First-principles data

Calculations on hydrogen on the oxygen site (4-fold site) in ZrO₂ [Pca2₁] (x_H = 6.25%) with DFT-PBEsol yield a total magnetization of the cell of 0.968 μ_B and a largest on-site spin moment of 0.079 μ_B.

With DFT (r2SCAN), we obtain for Ge substituting for Mo (site 2 of 2) in Zn3Mo2O9 [P21/m] (1 in 4) a total magnetization of the cell of 2 μ_B and a largest on-site spin moment of 0.645 μ_B.

With MS-B86bl, we obtain for a neutral magnesium antisite on the tin site in SnIn₂MgO₆ [R3] (supercell size: 40 atoms) a total magnetization of the cell of 2 μ_B and a largest on-site spin moment of 0.282 μ_B.

With DFT (r2SCAN), we obtain for indium on the tellurium site in β-TeO₃ (site fraction 1/8) a total magnetization of the cell of 3 μ_B and a largest on-site spin moment of 0.324 μ_B.

Calculations on bromine on the sulfur site in zinc-blende BeS [F-43m] (x_Br = 3.7%) with SOGGA (remark: doubtful) yield a total magnetization of the cell of 0.237 μ_B and a largest on-site spin moment of 0.004 μ_B.

With r2SCAN+rVV10, we obtain for iron on the palladium site in PdNa₂H₄ [I4/mmm] (site fraction 1/4) a total magnetization of the cell of 2 μ_B and a largest on-site spin moment of 1.742 μ_B.

Calculations on a neutral H interstitial in VNbMo2O10 [P4mm] (28-atom cell) with HSE03 yield a total magnetization of the cell of 1 μ_B and a largest on-site spin moment of 0.742 μ_B.

Calculations on silicon on the gallium site (site 5 of 6) in Ga₆TeSe₂S₃ [P3m1] (x_Si = 5.56%) with SOGGA11 (remark: doubtful) yield a total magnetization of the cell of 0.000 μ_B and a largest on-site spin moment of 0.000 μ_B.

Calculations on Sb substituting for Ag in delafossite AgInO2 [R-3m] (1 in 7) with MS0 yield a total magnetization of the cell of 1.926 μ_B.

Calculations on Br substituting for O in 2H-BaNiO3 [P63/mmc] (5.56% Br) with DFT-PBEsol yield a total magnetization of the cell of 1 μ_B and a largest on-site spin moment of 0.300 μ_B.

With DFT (r2SCAN), we obtain for the neutral copper vacancy in CuSr₂LiO₄ [P4/mmm] (supercell size: 32 atoms) (remark: doubtful: the moment doesn't fit the electron count, so bands are partly filled on this k-mesh) a total magnetization of the cell of 2.778 μ_B and a largest on-site spin moment of 0.503 μ_B.

Calculations on cobalt on the gallium site in Ga₂S₃ [I4₁md] (site fraction 1/16) with DFT-PBEsol yield a total magnetization of the cell of 2 μ_B and a largest on-site spin moment of 1.362 μ_B.

With SOGGA, we obtain for a neutral interstitial hydrogen atom in RuAgKF₆ [P312] (supercell size: 27 atoms) a total magnetization of the cell of 4.998 μ_B and a largest on-site spin moment of 1.453 μ_B.

With r2SCAN+rVV10, we obtain for Pt substituting for Ag in chalcopyrite AgAlS2 [I-42d] (1 in 8) a total magnetization of the cell of 1 μ_B and a largest on-site spin moment of 0.521 μ_B.

Calculations on germanium on the phosphorus site (site 1 of 2) in CoBaP₂O₇ [P-1] (site fraction 1/12) with DFT (r2SCAN) yield a total magnetization of the cell of 19 μ_B and a largest on-site spin moment of 2.754 μ_B.

Calculations on bromine on the oxygen site (next to 1 V) in cubic V₂ZrO₇ [Pa-3] (site fraction 1/28) with MS1 yield a total magnetization of the cell of 0.998 μ_B and a largest on-site spin moment of 0.880 μ_B.

With DFT (r2SCAN), we obtain for Sn substituting for Al (site 2 of 2) in InAl2N3 [R3] (1 in 8) (remark: doubtful) a total magnetization of the cell of 0.125 μ_B and a largest on-site spin moment of 0.031 μ_B.

Calculations on silver on the cadmium site in CdGeN₂ [I-42d] (x_Ag = 10%) with DFT (r2SCAN) yield a total magnetization of the cell of 1 μ_B and a largest on-site spin moment of 0.273 μ_B.

Calculations on a neutral Sn-on-S antisite (site 4 of 4) in TiSnPt2S8 [P2/m] (24-atom cell) with r2SCAN+rVV10 (remark: doubtful: the moment doesn't fit the electron count, so bands are partly filled on this k-mesh) yield a total magnetization of the cell of 0.741 μ_B and a largest on-site spin moment of 0.364 μ_B.

Calculations on niobium on the hafnium site in a sheet of HfS₂ (site fraction 1/16) with TM yield a total magnetization of the cell of 1 μ_B and a largest on-site spin moment of 0.518 μ_B.

Calculations on iron on the nickel site (next to 4 Ir and 8 Ni) in CuNi₆Ir [P4/mmm] (site fraction 1/24) with DFT (r2SCAN) (remark: doubtful) yield a total magnetization of the cell of 21.8 μ_B.

Calculations on sodium on the calcium site in CaO₂ [C2/c] (site fraction 1/18) with DFT (r2SCAN) yield a total magnetization of the cell of 1 μ_B and a largest on-site spin moment of 0.099 μ_B.

With DFT (r2SCAN), we obtain for Hg substituting for In (site 2 of 2) in Y3InO6 [R-3] (1 in 4) a total magnetization of the cell of 1 μ_B and a largest on-site spin moment of 0.179 μ_B.

With r2SCAN+D3(BJ), we obtain for H substituting for O (site 1 of 2) in Al2O3 [Pbcn] (1 in 24) a total magnetization of the cell of 1 μ_B and a largest on-site spin moment of 0.095 μ_B.

With MS1, we obtain for Li substituting for W in Ba2WO5 [Pnma] (1 in 4) a total magnetization of the cell of 1.002 μ_B and a largest on-site spin moment of 0.403 μ_B.

Calculations on copper on the palladium site (6-fold site) in Pd₃MgO₆ [Cmmm] (site fraction 1/12) with r2SCAN+D3(BJ)-ATM (remark: doubtful: the moment doesn't fit the electron count, so bands are partly filled on this k-mesh) yield a total magnetization of the cell of 1.5 μ_B and a largest on-site spin moment of 0.926 μ_B.

Calculations on niobium on the hafnium site (site 3 of 4) in Hf₄SSe₇ [Pm] (site fraction 1/8) with GAM (remark: doubtful) yield a total magnetization of the cell of 1 μ_B and a largest on-site spin moment of 0.678 μ_B.

Calculations on Mg substituting for Ge (4-fold site) in titanite-type CaGe2O5 [C2/c] (25% Mg) with AK13 yield a total magnetization of the cell of 2 μ_B and a largest on-site spin moment of 0.537 μ_B.

Calculations on a neutral Zn vacancy in AcZn2PN4 [I-42m] (32-atom cell) with DFT (r2SCAN) (remark: doubtful: the moment doesn't fit the electron count, so bands are partly filled on this k-mesh) yield a total magnetization of the cell of 0.868 μ_B and a largest on-site spin moment of 0.050 μ_B.

With DFT-PBEsol, we obtain for Hf₃Sr₃HO₈ [I4] (well-separated dopants) (remark: doubtful: the moment doesn't fit the electron count, so bands are partly filled on this k-mesh) a total magnetization of the cell of 1.137 μ_B and a largest on-site spin moment of 0.087 μ_B.

Calculations on tantalum on the silver site in 3R-AlAgO₂ (site fraction 1/7) with PBEsol+SOC yield a total magnetization of the cell of 1.99 μ_B and a largest magnitude of the atomic orbital moment μ_L of 0.115 μ_B.

With r2SCAN+D3(BJ), we obtain for a neutral Ag interstitial in CsAg3F6 [P1] (30-atom cell) (remark: doubtful: the moment doesn't fit the electron count, so bands are partly filled on this k-mesh) a total magnetization of the cell of 2.715 μ_B and a largest on-site spin moment of 0.514 μ_B.